Computed values

Crystal & Space group & Case & Functional & Remark & Result \\
\hline
gaseous OsMe2 & - & name: dimethylosmium & binary-encounter-Bethe (BEB) theory on Hartree-Fock orbitals with an ωB97M-V threshold & not checked against measurements; Hartree-Fock's electronic state may differ from DFT's & 50 eV total electron ionisation (EI) cross-section 12.0 Å²; 70 eV total electron ionisation (EI) cross-section 12.5 Å²; 100 eV total electron ionisation (EI) cross-section 12.0 Å²; 200 eV total electron ionisation (EI) cross-section 9.44 Å²; 500 eV total electron ionisation (EI) cross-section 5.52 Å²; 1000 eV total electron ionisation (EI) cross-section 3.34 Å² \\
gas-phase dissociation Mg(OMe) → Mg + OCH3 & - & - & CCSD(T)//ωB97X-D3(BJ) & not checked against measurements & ΔE_diss(0 K) 2.56 eV \\
RuSi & Pm-3m, cubic & freestanding [110]-oriented nanowire, 0.55 nm in diameter,, 8 atoms per repeat, as Ru4Si4 & RPBE on rescaled r2SCAN geometries & - & maximum magnetic moment per atomic site 0.57 Bohr magnetons; min. on-site moment μ_min (negative if antiparallel to μ_max) -0.01 Bohr magnetons; net magnetic moment per 8-atom cell (sum of atomic moments) 1.46 Bohr magnetons \\
amorphous multicomponent oxide with In, Ga and Zn cations in a mole ratio of 1:3:2 & - & O atom (bonded to 2 Ga and 1 Zn; 3.51 Å from the defect) at an O vacancy holding one H (charge -1; as H on metal; the missing O was bonded to 3 Ga; nearest metals Ga at 1.6 Å, Ga at 1.8 Å, Ga at 2.1 Å, Ga at 3.4 Å and Ga at 3.6 Å) & r2SCAN & such values missed their lab check; a learned potential made the glass; metals trap two of the electrons, and in HSE06 such forms are almost never as stable as charge +1 & ¹⁷O QCC (C_Q) 4.13 MHz; electric field gradient asymmetry parameter 0.58 \\
amorphous In-Ga oxide (In:Ga = 3:1) & - & O atom (neighbours In at 2.04 Å (which has 6 O), In at 2.07 Å (6 O), In at 2.12 Å (6 O)), defect-free, quenched sample 3, 1 eV broadening, energy scale calibrated to ZnO's measured peak & LAK with a full core hole on r2SCAN geometries & not checked against measurements; a learned potential made the glass & O K-edge absorption cross section at the 1st of 2 peaks 0.94 Mb; X-ray absorption cross-section σ at the 2nd of 2 O K-edge peaks 0.70 Mb \\
Al2O3 & R-3c, rhombohedral & corundum-type structure, in tension along [10-10], other stresses relaxed & r2SCAN & - & true stress at 10.8% tensile strain 29.7 GPa; true stress at 12.5% tensile strain 28.5 GPa \\
TiAs & P63/mmc, hexagonal & r2SCAN structure & PBEsol & - & specific Sharvin conductance, (0001) plane 0.251 ×10¹⁵ S/m²; specific Sharvin conductance, (10-10) plane 0.320 ×10¹⁵ S/m²; specific Sharvin conductance, (11-20) plane 0.326 ×10¹⁵ S/m²; specific Sharvin conductance, (10-11) plane 0.317 ×10¹⁵ S/m² \\
P42/nmc-phase Hf0.5Zr0.5O2 whose cation sites are 6.25% Yb and whose O sites are 1.56% vacant, the vacancies compensating the dopant & - & stress-free, one quasi-random Hf15Zr15Yb2O63 cell & LDA & the same calculation in r2SCAN+rVV10 missed its lab check & ΔE relative to the polar Pca2_1 phase 4.6 meV per formula unit \\
gas-phase EI fragmentation TaFCl + e⁻ → [TaF]⁺ + Cl + 2e⁻ & - & - & r2SCAN-D4//ωB97X-D3(BJ) & not checked against measurements; a ground state's spin is unsure & thermochemical threshold Eth(0 K) 12.73 eV \\
transfer of (CH3)3CN from adsorbed Ta((CH3)3CN) onto the Al-terminated Al3Ta(110) surface leaving Ta as an adatom & - & - & optB88-vdW//rev-vdW-DF2 & the same calculation in rev-vdW-DF2 missed its lab check; the saddle has no imaginary mode on a rigid slab; a much lower path may exist; an earlier saddle may be higher & reaction barrier measured from the adsorbed reactant 1.62 eV \\
SrTiO3/SrZrO3 superlattice (perovskite structure, (001) orientation) & - & 1 and 1 cation planes in turn, stress-free, space group Pc, pseudocubic axes a ≤ b, single domain at 0 K and fixed strain & r2SCAN+rVV10 with PBEsol's Born charges and ε∞ & this method missed its lab check; the cell is polar, so this may be a frozen ferroelectric's response; omits the quantum motion that keeps real SrTiO3 non-polar & smallest eigenvalue of the static dielectric tensor 37.5; intermediate principal static dielectric constant 53.6; maximum static dielectric eigenvalue ε_max 54.2 \\
isolated neutral Co–As diatomic system & - & lowest electronic state found, positive if the As end is positive & scalar-relativistic r2SCAN & - & dipole moment with the atoms 1.2 Å apart 0.42 D; dipole moment with the atoms 1.3 Å apart 0.28 D; dipole moment with the atoms 1.4 Å apart -0.23 D; dipole moment with the atoms 1.5 Å apart -0.62 D; dipole moment with the atoms 1.6 Å apart -1.33 D; dipole moment with the atoms 1.8 Å apart -1.89 D \\
InP (F-43m) at a substitutional Si doping level of 6.1×10²⁰ cm⁻³ (In-site dopant fraction x = 3.12%) & - & periodic array of neutral dopants, at the undoped r2SCAN+rVV10 lattice, no spin-orbit coupling & HSE06 on r2SCAN geometries & this method missed its lab check & calculated bandgap shift of the undoped host with the same number of added electrons and a uniform compensating background -0.034 eV \\
subsurface interstitial N under the Al-terminated RuAl(100) surface & - & 1.4 N atoms/nm², most stable site 2.15 to 4.3 Å deep & r2SCAN+rVV10 on rescaled rev-vdW-DF2 geometries & the same calculation in rev-vdW-DF2 missed its lab check on pure metals & ΔE_abs for NH3(g) → N(abs) + 3/2 H2(g) (negative if exothermic) 1.36 eV; energy with respect to surface-adsorbed N 1.06 eV \\
Σ11 (332)[1-10] symmetric tilt grain boundary in L12 Al3Sc & - & - & r2SCAN & not checked against measurements; a lower structure may exist; may depend on the cell's size & GBE 0.91 J/m^2; Vxs/A 0.31 Å \\
a 6-layer stack of BN in Ab Bc Ca Ab Bc Ca stacking & - & sites lettered from the bottom, anions in capitals & r2SCAN+rVV10 & not checked against measurements & layer-layer binding energy per vdW interface 21.69 meV Å⁻² \\